Crystal & Symmetry & Functional & Compression modulus [GPa] \\
\hline
MnTiGeO5 & P-1 & r2SCAN+U & 136 \\
trigonal SiP & P-3m1 & r2SCAN+rVV10 & 40 \\